Computed values

half-Heusler YPdSb was studied in r²SCAN, where its highest polar longitudinal frequency equals 185 cm-1.